Computed values

Compound	Space group	Theory	Polycrystalline shear modulus in the Voigt-Reuss-Hill approximation [GPa]	Young's modulus (Voigt–Reuss–Hill average) [GPa]	ν (Hill average)	Longitudinal wave velocity of the polycrystalline aggregate [km s⁻¹]	Polycrystalline transverse sound velocity [km s⁻¹]	Debye temperature from elastic wave velocities [K]
orthorhombic AlCo2Sb	No. 31	MACE-MPA-0 (machine-learned potential)	53.22	141.1	0.325	5.141	2.616	360.1